Compound & Space group & Case & Theory & Remark & Result \\
\hline
O diffusion along the coincidence interface of Ir(111) with Al-terminated α-Al2O3(0001) & - & 3:1 surface unit cells, twist angle 30°, in-plane strain in Al2O3 of -1.1% and -1.1% & RPBE & the same calculation in r2SCAN missed its lab check; an idealized interface; the cell's two interfaces act on each other across the thin layer & energy change on segregation from the lowest-energy site in bulk Ir (negative if energetically favourable) -1.68 eV \\
amorphous indium gallium zinc oxide with an atomic ratio of In:Ga:Zn = 4:1:1 & - & O atom (of those within 4 Å) whose 1s level changes most at an O vacancy (charge +2) & r2SCAN meta-GGA & such values missed their lab check; a learned potential made the glass; some sites include a lasting rearrangement of the glass & size of the quadrupole coupling C_Q of ¹⁷O, mean over the 5 sites where it's bonded to 3 In 5.14 MHz; size of the quadrupole coupling C_Q of ¹⁷O, mean over the 6 sites where it's bonded to 4 In 2.13 MHz; average absolute quadrupolar coupling constant C_Q of O-17, 4 sites bonded to 1 In, 1 Ga and 1 Zn 4.93 MHz \\
InGaZnO4 & - & O knock-on, layered, Ga/Zn-ordered structure, axes b < a < c, bonded to 2 Ga and 2 Zn, 182-atom cell at 0 K, kicked about 3° off [010], 33° from pointing at a bonded neighbour, on a line that passes 0.2 Å from the O atom 3.3 Å ahead, one trajectory after a recoil of 17.2 eV & r2SCAN molecular dynamics & may be off, as a trajectory didn't conserve energy well & t(E_pot,max) 115.0 fs; PKA displacement magnitude Δr at maximum E_pot 3.16 Å; shortest Ga-Ga interatomic distance in the supercell during the trajectory 2.90 Å; d_min(Ga–In) reached in the cell 3.26 Å; d_min(Ga–O) reached in the cell 1.69 Å; d_min(Ga–Zn) reached in the cell 2.42 Å \\
AlN with dual cation substitution by Ca (16.7%) and Zr (16.7%) in the layered-hexagonal (h-BN-type) phase, layers held planar & - & wz (0001) in-plane lattice, ε_∥ = +1%, 1 SQS, Al32Ca8Zr8N48 & DFT-LDA & not checked against measurements & total energy difference with respect to the wurtzite-phase film 205.6 meV per formula unit \\
MoSi2 & I4/mmm & free-standing (110) nanofilm (thickness 2.27 nm), 10-atomic-layer-thick film & RPBE on rescaled r2SCAN geometries & this method missed its lab check on elements' work functions & Φ 3.99 eV \\
GaSb(110) surface without adsorbates & - & reaction Bi (adatom) + Sb (top layer) → Bi (top layer) + Sb (adatom) (incorporation of an adatom), periodic surface cell, 1.58 nm² & HSE06-D3(BJ)//r2SCAN+rVV10 & not checked against measurements & incorporation energy (negative if favorable) 0.24 eV \\
amorphous In-Zn-O with In:Zn = 2:1 & - & Zn atom (bonded to 4 O; 3.49 Å from the defect) at interstitial H (charge +1; as a hydroxyl; nearest metals Zn at 2.4 Å, In at 2.6 Å, In at 2.8 Å, In at 2.8 Å and In at 3.4 Å) & r2SCAN meta-GGA & not checked against measurements; a learned potential made the glass; includes a lasting rearrangement of the glass; without the cell's charged background, about 0.2 eV higher per unit of positive charge; with the core hole its sign may differ & initial-state contribution to the Zn 1s binding energy shift from the average over Zn atoms in the defect-free film 0.07 eV; Zn 1s binding energy shift in the initial-state approximation, relative to the same atom without the defect -0.05 eV \\
reaction Co(tmeda)Cl2* → Co(CH3N(CH3)CH2CHN(CH3)CH3)Cl2* + H* on Si-terminated CoSi2(111) precovered with 5.4 CH3 per nm² & - & 1.49 nm² cell, tmeda: tetramethylethylenediamine & RPBE//rev-vdW-DF2 & the surface itself rearranges; only an estimate, as no saddle converged & E_a from the adsorbed reactant 1.60 eV \\